Calculations on HfTa2Fe3 (P4/mmm) with r2SCAN with spin–orbit coupling yield an orbital moments (spins along c, Ta) of -0.014 μB and an orbital moments (spins along a, Hf) of -0.022 μB.
With r2SCAN with spin–orbit coupling, we obtain for TiNiRhPd (Pmmm) an orbital moments (spins along c, Rh) of 0.017 μB and an orbital moments (spins along c, Pd) of 0.010 μB.
With r2SCAN with spin–orbit coupling, we obtain for Ni2Rh (Cmcm) an orbital moments (spins along a, Rh) of 0.068 μB and an orbital moments (spins along b, Rh) of 0.066 μB.
With r2SCAN with spin–orbit coupling, we obtain for Sr2Ni2GeN (Immm) an orbital moments (spins along a, Ge) of 0.004 μB, an orbital moments (spins along b, Ge) of 0.002 μB and an orbital moments (spins along b, N) of 0.005 μB.
Calculations on K2TcBrCl5 (I4mm) with r2SCAN with spin–orbit coupling yield an orbital moments (spins along c, Tc) of -0.023 μB, an orbital moments (spins along c, Br) of 0.005 μB, an orbital moments (spins along a, Tc) of -0.005 μB and an orbital moments (spins along a, Br) of 0.004 μB.
Calculations on Mg2CrPt9 (P4/mmm) with r2SCAN with spin–orbit coupling yield an orbital moments (spins along b, Cr) of 0.075 μB and an orbital moments (spins along a, Cr) of 0.067 μB.
Calculations on V3CoNi2 (P4/mmm) with r2SCAN with spin–orbit coupling yield an orbital moments (spins along c, Co) of 0.047 μB and an orbital moments (spins along a, Co) of 0.037 μB.
With r2SCAN with spin–orbit coupling, we obtain for HfCoSi (Pnma) an orbital moments (spins along b, Hf) of 0.006 μB and an orbital moments (spins along a, Hf) of 0.003 μB.
Calculations on MnPt3 (I4/mmm) with r2SCAN with spin–orbit coupling yield an orbital moments (spins along c, Mn) of 0.029 μB and an orbital moments (spins along a, Mn) of 0.037 μB.
Calculations on Zr2Fe5AlB2 (Pbam) with r2SCAN with spin–orbit coupling yield an orbital moments (spins along c, B) of 0.000 μB and an orbital moments (spins along b, B) of -0.002 μB.
With r2SCAN with spin–orbit coupling, we obtain for ZrFePt6 (P4/mmm) an orbital moments (spins along a, Fe) of 0.044 μB and an orbital moments (spins along c, Fe) of 0.054 μB.
Calculations on CoPt2Cu (R-3m) with r2SCAN with spin–orbit coupling yield an orbital moments (spins along c, Pt) of 0.028 μB, an orbital moments (spins along a, Co) of 0.045 μB, an orbital moments (spins along a, Pt) of 0.055 μB and an orbital moments (spins along a, Cu) of -0.007 μB.
With r2SCAN with spin–orbit coupling, we obtain for MnPd4 (I4/m) an orbital moments (spins along c, Mn) of 0.018 μB and an orbital moments (spins along a, Mn) of 0.017 μB.
With r2SCAN with spin–orbit coupling, we obtain for Ba3CrS5 (P63/mcm) an orbital moments (spins along c, Cr) of -0.015 μB and an orbital moments (spins along [1 −1 0], Cr) of -0.016 μB.
Calculations on FeCoP (P-62m) with r2SCAN with spin–orbit coupling yield an orbital moments (spins along c, Fe) of 0.039 μB and an orbital moments (spins along a, Fe) of 0.041 μB.
With r2SCAN with spin–orbit coupling, we obtain for Na6TiI8 (R-3m) an orbital moments (spins along c, Ti) of 0.017 μB.
Calculations on NiAs-type iron monoantimonide with r2SCAN with spin–orbit coupling yield an orbital moments (spins along c, Sb) of 0.005 μB, an orbital moments (spins along [120], Fe) of 0.096 μB and an orbital moments (spins along [120], Sb) of 0.003 μB.
Calculations on HfFe2Pd8 (C2/m) with r2SCAN with spin–orbit coupling yield an orbital moments (spins along b, Hf) of -0.013 μB, an orbital moments (spins along b, Fe) of 0.061 μB, an orbital moments (spins along [0.53 0 1], Hf) of -0.013 μB and an orbital moments (spins along [0.53 0 1], Fe) of 0.067 μB.
Calculations on Ba3Fe2ZrO8 (P-3m1) with r2SCAN with spin–orbit coupling yield an orbital moments (spins along c, Fe) of 0.013 μB and an orbital moments (spins along a, Fe) of 0.015 μB.
With r2SCAN with spin–orbit coupling, we obtain for CrPd6Ga (P4/mmm) an orbital moments (spins along c, Cr) of 0.001 μB and an orbital moments (spins along a, Cr) of 0.011 μB.
Calculations on Na2LiCrH6 (Fm-3m) with r2SCAN with spin–orbit coupling yield an orbital moments (spins along c, Cr) of -0.013 μB and an orbital moments (spins along a, Cr) of -0.013 μB.
Calculations on FeCo2Ni9 (P4/mmm) with r2SCAN with spin–orbit coupling yield an orbital moments (spins along c, Fe) of 0.053 μB and an orbital moments (spins along a, Fe) of 0.053 μB.
Calculations on CrMn6Co5 (Cmmm) with r2SCAN with spin–orbit coupling yield an orbital moments (spins along c, Cr) of -0.008 μB and an orbital moments (spins along a, Cr) of -0.008 μB.
With r2SCAN with spin–orbit coupling, we obtain for W2FeIr9 (P4/mmm) an orbital moments (spins along a, Fe) of 0.078 μB and an orbital moments (spins along c, Fe) of 0.095 μB.